First-principles data

Crystal  Space group  System  Method  Remark  Surface energy [J/m²]
C3La2Mo2  C2/m, No. 12  (010) surface, thickness t = 8.6 Å  PET-MAD-S 1.6 (machine-learned potential)  -  1.7
Co3Ni2Ru2  Cm, No. 8  (010) surface, thickness t = 3.6 Å  MACE-MPA-0 (machine-learned potential)  -  2.3
C2N2NbZr3  P-6m2, No. 187  (11-20) surface, thickness t = 4.8 Å  r2SCAN+D3(BJ)  -  3.4
B6MgSc2  P6/mmm, No. 191  (10-10) surface, thickness t = 4.7 Å  HSEsol  doubtful: it includes the strain energy of another functional's geometry  3.5